First-principles data

a-SiO2 with an OH site density of 4.1 sites/nm², reaction [C4H9O3P]H* + Ru(EtCp)(dmpd) → [C4H9O3P]Ru(EtCp)* + Hdmpd (Ru(EtCp)(dmpd) = (2,4-dimethylpentadienyl)(ethylcyclopentadienyl)ruthenium) at a full inhibitor layer of butylphosphonic acid (bound by BuPO3H2 + OH* → PC4H10O3* + H2O; 3.4 per nm²), less one molecule per cell,, lateral cell area 1.45 nm², under 10 Pa of gas; transition-state theory on ωB97M-V//r²SCAN+rVV10 (remark: not checked against measurements; from a constrained structure, not a true saddle; one patch of a glass that a learned potential made; the slab has a lower form; with estimated vibrations); log₁₀ of the net reaction rate per surface site (s⁻¹) at 150 °C, side reactions ignored: -2.3; log₁₀ of the net reaction rate per surface site (s⁻¹) at 250 °C, side reactions ignored: -2.2; log₁₀ of the net reaction rate per surface site (s⁻¹) at 350 °C, side reactions ignored: -2.1
bare (110) face of tungsten, reaction Ru(EtCp)2 → Ru(EtCp)* + EtCp* (Ru(EtCp)2 = bis(ethylcyclopentadienyl)ruthenium) at a full inhibitor layer of acetylacetone (enol) (bound by Hacac → C5H7O2* + ½ H2; 2.7 per nm²), lateral cell area 1.48 nm², under 10 Pa of gas; transition-state theory on rev-vdW-DF2//r²SCAN+rVV10 (remark: not checked against measurements; a structure isn't fully relaxed; from a constrained structure, not a true saddle; the final products' energy is unknown; the inhibitors move aside, over an unknown barrier; with estimated vibrations); log₁₀ of the net reaction rate per surface site (s⁻¹) at 150 °C, side reactions ignored: -55.0; log₁₀ of the net reaction rate per surface site (s⁻¹) at 250 °C, side reactions ignored: -44.9; log₁₀ of the net reaction rate per surface site (s⁻¹) at 350 °C, side reactions ignored: -37.9
bare (0001) face of ruthenium, reaction Hf(NEtMe)4 → C12H31HfN4* + H* (by C-H scission; Hf(NEtMe)4 = tetrakis(ethylmethylamido)hafnium) at a full inhibitor layer of pyridine (bound by pyridine → pyridine*; 2.5 per nm²), lateral cell area 1.57 nm², under 10 Pa of gas; transition-state theory on r²SCAN+rVV10 (remark: not checked against measurements; assumes that the H is carried off; the inhibitors move aside, over an unknown barrier; with estimated vibrations); log₁₀ of the net reaction rate per surface site (s⁻¹) at 150 °C, side reactions ignored: -5.8; log₁₀ of the net reaction rate per surface site (s⁻¹) at 250 °C, side reactions ignored: -6.0; log₁₀ of the net reaction rate per surface site (s⁻¹) at 350 °C, side reactions ignored: -6.1
a-HfO2 with an OH site density of 6.7 sites/nm², reaction O-H* + HfI4 → O-HfI3* + HI at a full inhibitor layer of butanethiol (bound by BuSH + OH* → C4H9S* + H2O; 3.3 per nm²), lateral cell area 1.19 nm², under 10 Pa of gas; transition-state theory on ωB97M-V//r²SCAN+rVV10 (remark: not checked against measurements; one patch of a glass that a learned potential made; with estimated vibrations); log₁₀ of the net reaction rate per surface site (s⁻¹) at 150 °C, side reactions ignored: -5.0; log₁₀ of the net reaction rate per surface site (s⁻¹) at 250 °C, side reactions ignored: -1.8; log₁₀ of the net reaction rate per surface site (s⁻¹) at 350 °C, side reactions ignored: -1.5
a-Al2O3 with an OH site density of 7.2 sites/nm², reaction O-[C2H6ClSi]* + MoO2Cl2 → O-MoOCl2(O[C2H6ClSi])* at a full inhibitor layer of dichlorodimethylsilane (bound by SiMe2Cl2 + H* → SiC2H6Cl* + HCl; 3.6 per nm²), less one molecule per cell,, lateral cell area 1.11 nm², under 10 Pa of gas; transition-state theory on optB88-vdW//r²SCAN+rVV10 (remark: not checked against measurements; one patch of a glass that a learned potential made; the product can fall back, so it assumes a further step that takes 1 s; the slab has a lower form; with estimated vibrations); log₁₀ of the net reaction rate per surface site (s⁻¹) at 250 °C, side reactions ignored: -3.8; log₁₀ of the net reaction rate per surface site (s⁻¹) at 400 °C, side reactions ignored: -6.0; log₁₀ of the net reaction rate per surface site (s⁻¹) at 550 °C, side reactions ignored: -7.5
amorphous Si3N4 surface with 4.3 NH2 nm⁻² and 4.3 NH nm⁻², reaction Ru(tmm)(CO)3 → Ru(tmm)(CO)2* + CO (Ru(tmm)(CO)3 = tricarbonyl(trimethylenemethane)ruthenium) at a full inhibitor layer of HCOOH (bound by HCOOH + NH2* → CHO2* + NH3; 4.3 per nm²), less one molecule per cell,, lateral cell area 1.16 nm², under 10 Pa of gas; transition-state theory on rev-vdW-DF2//r²SCAN+rVV10 (remark: not checked against measurements; an unconfirmed saddle; its edge-sharing tetrahedra may be unusually reactive; one patch of a glass that a learned potential made; the separated products may be too high; the slab has a lower form; with estimated vibrations); log₁₀ of the net reaction rate per surface site (s⁻¹) at 150 °C, side reactions ignored: -14.1; log₁₀ of the net reaction rate per surface site (s⁻¹) at 250 °C, side reactions ignored: -11.5; log₁₀ of the net reaction rate per surface site (s⁻¹) at 350 °C, side reactions ignored: -9.6
bare (110) face of molybdenum, reaction [C2H5O]* + Ru(EtCp)2 → EtCp* + [C2H5O]Ru(EtCp) (Ru(EtCp)2 = bis(ethylcyclopentadienyl)ruthenium) at a full inhibitor layer of ethanol (bound by EtOH → C2H5O* + ½ H2; 5.9 per nm²), less one molecule per cell,, lateral cell area 1.54 nm², under 10 Pa of gas; transition-state theory on r²SCAN+rVV10 (remark: not checked against measurements; a lower path may exist; from a constrained structure, not a true saddle; the final products' energy is unknown; the reference layer relaxed to a lower form; with estimated vibrations); log₁₀ of the net reaction rate per surface site (s⁻¹) at 150 °C, side reactions ignored: -43.6; log₁₀ of the net reaction rate per surface site (s⁻¹) at 250 °C, side reactions ignored: -35.5; log₁₀ of the net reaction rate per surface site (s⁻¹) at 350 °C, side reactions ignored: -30.0
clean (100)-oriented TiN surface, reaction Mo(PhEt)2 → Mo(PhEt)* + PhEt* (Mo(PhEt)2 = bis(ethylbenzene)molybdenum) at a full inhibitor layer of pyridine (bound by pyridine → C5H4N* + ½ H2; 4.5 per nm²), lateral cell area 1.78 nm², under 10 Pa of gas; transition-state theory on optB88-vdW//r²SCAN+rVV10 (remark: not checked against measurements; a structure isn't fully relaxed; from a constrained structure, not a true saddle; its electronic state is in doubt; the final products' energy is unknown; with estimated vibrations); log₁₀ of the net reaction rate per surface site (s⁻¹) at 150 °C, side reactions ignored: -93.7; log₁₀ of the net reaction rate per surface site (s⁻¹) at 250 °C, side reactions ignored: -76.2; log₁₀ of the net reaction rate per surface site (s⁻¹) at 350 °C, side reactions ignored: -64.2